Simulation summary

hydroxylated monoclinic HfO2(-111), with 2.3 terminal OH and 2.3 bridging OH per nm², C atom (bonded to 2 H and 2 C) of intact adsorbed (2,4-dimethylpentadienyl)(ethylcyclopentadienyl)ruthenium, coverage 0.76 per nm² by HSE06 ΔSCF on r2SCAN+rVV10 geometries (remark: not checked against measurements) => core-level C 1s binding-energy shift (relative to C bonded to 2 H and 2 C in gaseous Ru(EtCp)(dmpd)) -0.36 eV
Ir(111) with a quarter monolayer of O adsorbed at fcc hollows in a (2×2) pattern, C atom (bonded to 2 H, C and Ga; one of 3 alike) of intact adsorbed GaEt3, adsorbed at a surface density of 0.98 × 10¹⁴ per cm² by RPBE ΔSCF on r2SCAN+rVV10 geometries (remark: not checked against measurements; at best metastable, as a reacted form is lower) => core-level C 1s binding-energy shift (relative to C bonded to 2 H, C and Ga in gaseous GaEt3, after adding the adsorbate-free surface's work function) -1.09 eV
SiO$_2$/4H-SiC(11$\bar{2}$0), C atom (bonded to 4 Si at 1.83 to 1.91 Å; 1.9 Å from the defect's centre; 2.3 Å into the 4H-SiC from the interface) at a Si dangling bond (backed by three C) (charge -1; 0.6 Å into the 4H-SiC from the interface) in a stack by HSE06 ΔSCF (remark: atoms' shifts narrowly missed their lab check; one small model of the interface) => ΔE$_B$(C 1s) relative to the same atom in the defect-free system -1.03 eV
clean Co(0001), C atom (in C7H10Pt; bonded to H and 2 C; one of 2 alike) of reacted Pt(MeCp)Me3 (split into C7H10Pt (on Co) and 2 × CH3 (on Co)), adsorbed at a surface density of 1.19 × 10¹⁴ per cm² by RPBE ΔSCF on r2SCAN+rVV10 geometries (remark: not checked against measurements; other products may be lower) => core-level C 1s binding-energy shift (relative to C bonded to H, 2 C and Pt in gaseous Pt(MeCp)Me3, 1.42, 1.43 and 2.33 Å from its heavy neighbours, after adding the adsorbate-free surface's work function) -1.47 eV